DFT results

| Compound | Symmetry | System | Functional | Remark | Density of states N(E) averaged over approximately E_F ± 0.4 eV [states/eV per atom] |
|---|---|---|---|---|---|
| ordered Hf0.5Zr0.5S1.5Te0.5 | P3m1, No. 156 | neutral vacant zirconium site, supercell size: 24 atoms | r2SCAN+rVV10 | - | 0.181 |
| Nb2CrCo3 | P63/mmc | Zn substituting for Cr, 25% Zn | PBEsol | - | 1.219 |
| ZrCl3 | P63/mcm, No. 193 | neutral vacant chlorine site, supercell size: 24 atoms | r2SCAN+D3(BJ) | doubtful: the cells may differ in a second way, such as a distortion that only some of them made, so their differences needn't come from the stated change | 0.394 |
| Mo4S3Te5 | - | sheet | PBE | - | 0.342 |